Calculated properties

We ran r²SCAN on a Ge substitutional on In in Au1 In2 La3 Mg1 Pt2 (Amm2) (on 1 of 8 sublattice sites) and found that its lattice constant a is 4.175 Å, its lattice parameter b is 13.44 Å, its c-axis lattice parameter is 7.732 Å, its avg. dopant–NN distance (12 neighbors) is 3.217 Å and its ΔV_atom/V_atom is -0.845 %.
When Na3MgHP2O8 (P-1) is calculated with r²SCAN, the lattice constant a is 5.148 Å, the lattice parameter b is 5.196 Å and the c-axis lattice parameter is 6.806 Å.
When an Ag substitutional on Pd (site 1 of 4) in Al2 Bi1 Pd9 (P4/mmm) (on 1 of 36 sublattice sites) is calculated with r²SCAN, the lattice constant a is 3.987 Å, the c-axis lattice parameter is 11.67 Å, the avg. dopant–NN distance (12 neighbors) is 2.899 Å and the ΔV_atom/V_atom is 0.442 %.
When a Hg substitutional on Ag in Ag2 Cd1 Se4 Si1 (I-42m) (on 1 of 8 sublattice sites) is calculated with r²SCAN, the lattice constant a is 5.866 Å, the c-axis lattice parameter is 12.17 Å, the avg. dopant–NN distance (4 neighbors) is 2.765 Å and the ΔV_atom/V_atom is 1.824 %.
When an I substitutional on Te in Cd2 Se1 Te1 (Pmn21) (doped with 12.5% iodine) is calculated with r²SCAN, the lattice constant a is 4.541 Å, the lattice parameter b is 8.982 Å, the c-axis lattice parameter is 6.367 Å, the avg. dopant–NN distance (4 neighbors) is 3.077 Å and the ΔV_atom/V_atom is 1.633 %.
When Al1 Ge2 V8 (C2/m) is calculated with r²SCAN, the lattice constant a is 12.48 Å, the lattice parameter b is 4.250 Å, the c-axis lattice parameter is 6.461 Å, the volumetric mass density is 6.449 g/cm³, the average nearest-neighbor distance is 2.489 Å and the conventional unit cell angle β is 119.4 degrees.
When N substituting for O (site 4 of 5) in ScAlTiO5 (Cmc21) (1 in 30) is calculated with HSE, the lattice constant a is 3.752 Å, the lattice parameter b is 9.865 Å, the c-axis lattice parameter is 9.774 Å, the avg. dopant–NN distance (3 neighbors) is 2.033 Å and the ΔV_atom/V_atom is 0.504 %.
We ran r²SCAN on a Si substitutional on In in In1 K1 O2 (R-3m) (on 1 of 7 sublattice sites) and found that its lattice constant a is 3.268 Å, its c-axis lattice parameter is 18.37 Å, its avg. dopant–NN distance (6 neighbors) is 1.877 Å and its ΔV_atom/V_atom is -2.252 %.
When Ag4 Ca3 Mg7 (C2/m) is calculated with r²SCAN, the lattice constant a is 16.79 Å, the lattice parameter b is 4.544 Å and the c-axis lattice parameter is 10.56 Å.
We ran r²SCAN on Al4 Cu3 La2 Pt1 (P-4m2) and found that its lattice constant a is 4.291 Å and its c-axis lattice parameter is 10.27 Å.
Experiment gives Bi2Se2Te (skippenite, R-3m) a density of 7.94 g/cm³ (calculated from X-ray cell). When Bi2Se2Te (Immm) is calculated with HSE, the lattice constant a is 4.283 Å, the lattice parameter b is 5.811 Å, the c-axis lattice parameter is 13.88 Å, the volumetric mass density is 6.764 g/cm³, the average nearest-neighbor distance is 2.952 Å and the minimum interatomic distance is 2.912 Å.
We ran r²SCAN on a Cr substitutional on Ge in α-germanium telluride (R3m) (doped with 3.7% chromium) and found that its lattice constant a is 4.179 Å, its c-axis lattice parameter is 11.11 Å, its avg. dopant–NN distance (6 neighbors) is 2.946 Å and its ΔV_atom/V_atom is 0.073 %.